{"formula": "Ga dangling bond back-bonded to three N atoms near the interface of Si3N4 on the polar faces of GaN", "case": "0.6 Å into the GaN from interface 1, the Ga face, (0001), of GaN against Si3N4, total charge 0, reaction: Ga• + H2 → Ga-H + H", "xc": "r2SCAN+rVV10", "remark": "one path at one site in one model; the released atom ends up bonded, not free; an end point may not be fully relaxed; not checked against measurements", "energy of the final state with respect to the neutral dangling bond plus free H2 [eV]": 0.97, "reaction energy for infinitely separated reactants and products [eV]": 1.09}
{"formula": "diamond cubic elemental silicon", "sg": "Fd-3m", "case": "complex formed by substitutional Se and a vacancy, net magnetization 2 μB (q = 0), 1 μB (q = -1)", "xc": "HISS", "remark": "the spin is unsure; such values missed their lab check", "structural relaxation energy of the q = 0 state from the atomic positions of the q = -1 state [eV]": 0.21, "Huang–Rhys factor on the q = 0 potential energy surface, starting from the q = -1 structure": 11, "1D effective phonon energy ħΩ, charge 0, 0/-1 CCD [meV]": 20, "structural relaxation energy of the q = -1 state from the atomic positions of the q = 0 state [eV]": 0.17, "Huang–Rhys factor on the q = -1 potential energy surface, starting from the q = 0 structure": 9.4, "1D effective phonon energy ħΩ, charge -1, 0/-1 CCD [meV]": 18}